Simulation summary

According to DFT-HSE06, TiWCu (P4/nmm) (remark: doubtful: it includes the strain energy of another functional's geometry) has a formation energy of -0.10 eV/atom. According to DFT-PBEsol, Ba<sub>3</sub>AlInO<sub>6</sub> (Cmcm) has a formation energy of -2.59 eV/atom. At the DFT-PBEsol level, the (110) surface of Pd8Si2P (C2/m) (3.9 Å film) shows a work function of 4.65 eV. At the DFT-r2SCAN level, a (110)-oriented surface of Hf<sub>4</sub>IrAu (P4/mmm) (t<sub>film</sub> = 9.1 Å) shows a surface energy of 1.93 J/m2. At the DD-r2SCANH level, B<sub>4</sub>P<sub>3</sub>Sb (I-42m) shows a calculated band gap of 1.65 eV. At the DFT-PBEsol level, the Hf<sub>Lu</sub> defect in Lu<sub>4</sub>NiGa<sub>12</sub> (Im-3m) (1-in-8 replacement) shows a density of states within about 0.4 eV of the Fermi level of 0.285 states/eV per atom. According to DFT-PBEsol, Ti<sub>4</sub>RhCo (P4/mmm) (remark: without LO-TO splitting) has a highest zone-center phonon frequency of 338 cm-1. According to EAM (force field), MoCoNi (P3m1) has a volume of 13.0 Å³/atom. At the DFT-PBEsol level, V<sub>4</sub>CrIr<sub>5</sub> (P4/mmm) shows a volume of 13.3 Å³/atom. According to r2SCAN0, the Ca<sub>Sr</sub> defect in SrP<sub>4</sub> (P-1) (1-in-6 replacement) has a calculated widest gap near the Fermi level of 1.707 eV and a calculated gap between filled and empty levels of 1.707 eV. According to optB86b-vdW, Ta<sub>5</sub>GaB<sub>2</sub> (Fmmm) has a density of states within about 0.4 eV of the Fermi level of 0.471 states/eV per atom. At the DFT (LDA) level, the V<sub>Ni</sub><sup>0</sup> defect in CaNiSi<sub>3</sub> (I4mm) (25 atoms per supercell) shows a density of states within about 0.4 eV of the Fermi level of 0.309 states/eV per atom. At the r2SCAN+D3(BJ)-ATM level, the (100) surface of IrSbAs (P21/c) (11.6 Å film) shows a surface energy of 1.45 J/m2. At the r2SCAN+rVV10 level, the (110) surface of Zr3Pd2In (P4/mmm) (6.6 Å film) shows a surface energy of 1.62 J/m2. At the DFT-r2SCAN level, the In<sub>Sn</sub> defect in FrSnTe<sub>3</sub> (P-1) (1-in-6 replacement) shows a substitution energy of -0.05 eV. At the WC level, a (010)-oriented surface of Ni<sub>3</sub>AgSn<sub>3</sub> (Cm) (t<sub>film</sub> = 6.1 Å) (remark: doubtful: it includes the strain energy of another functional's geometry) shows a surface energy of 1.29 J/m2. At the HISS level, the (010) surface of Ca3Ga2Ge4 (C2/m) (8.2 Å film) (remark: doubtful: it includes the strain energy of another functional's geometry) shows a surface energy of 0.89 J/m2. According to DFT-PBEsol, the v<sub>N</sub><sup>0</sup> defect (next to 3 Hf and 3 Nb) in HfNb<sub>2</sub>VN<sub>4</sub> (P3m1) (32-atom host supercell, chemical potentials taken from the elemental phases) has a formation energy of 3.47 eV. According to DFT-PBEsol, the (0001) surface of Mg3BN3 (P63/m) (11.2 Å film) has an electron affinity of 2.95 eV. Experimentally, undoped CdP2 (phase not stated) has a band gap of 1.93 eV (approximate). At the HSEsol level, the Hg<sub>Cd</sub> defect in alpha-CdP<sub>2</sub> (1-in-8 replacement) shows a calculated widest gap near the Fermi level of 2.020 eV and a calculated gap between filled and empty levels of 2.020 eV. At the DFT-HSE06 level, YBiO<sub>3</sub> (R3c) shows a formation energy of -2.44 eV/atom. At the DFT-HSE06 level, a neutral magnesium vacancy defect (v_Mg) in cesium magnesium bromide (P63/mmc) (calculated in a cell of 30 atoms) shows a calculated widest gap near the Fermi level of 5.103 eV, a calculated gap between filled and empty levels of 0.185 eV, a net spin moment of the cell of 2 μB and a largest spin moment on one atom of 0.242 μB. According to DFT-HSE06, V<sub>2</sub>W (P-3m1) (remark: doubtful: it includes the strain energy of another functional's geometry) has a formation energy of -0.06 eV/atom. According to DFT-r2SCAN, BaCaMn<sub>4</sub>Bi<sub>4</sub> (Pm) (remark: not the ground state) has a bulk modulus of 41 GPa. According to optB88-vdW, the Cl<sub>S</sub> defect in a sheet of Ta<sub>2</sub>S (1-in-8 replacement) (remark: doubtful: it includes the strain energy of another functional's geometry) has a substitution energy of 0.63 eV. At the r2SCAN+rVV10 level, SnGeSe<sub>2</sub> (P2<sub>1</sub>/m) shows a formation energy of -0.34 eV/atom. At the WC level, LaB<sub>4</sub>C<sub>4</sub> (P-6m2) shows a density of states within about 0.4 eV of the Fermi level of 0.337 states/eV per atom. At the DFT-PBEsol level, the B<sub>C</sub> defect in monoclinic AgCNS (1-in-8 replacement) shows a lattice constant a of 9.159 Å, a lattice constant b of 7.751 Å, a lattice constant c of 7.747 Å, a mean distance from the doped site to its nearest neighbour of 1.273 Å and a change in volume per atom of -1.606 %. According to rVV10, a neutral Te-on-Pt antisite in TaPtTe5 (Cmcm) (42-atom cell, from the pure elements) (remark: doubtful) has a formation energy of 2.16 eV. At the DFT-HSE06 level, the (010) surface of GeSiCSn (Pmm2) (5.6 Å film) shows a calculated band gap of 0.00 eV. According to DFT-HSE06, the Ge<sub>B</sub> defect in chalcopyrite CuBSe<sub>2</sub> (1-in-8 replacement) (remark: doubtful: it includes the strain energy of another functional's geometry) has a substitution energy of 1.24 eV. According to GAM, LaSc<sub>2</sub>Al<sub>2</sub> (P4/mbm) has a density of states within about 0.2 eV of the Fermi level of 0.941 states/eV per atom.